Simulation summary

- ZrHfS₂Te₂, sheet, uniaxial strain of +1.5% in the sheet plane, transverse to the shortest primitive vector: r2SCAN meta-GGA (remark: doubtful) work function Φ 5.0 eV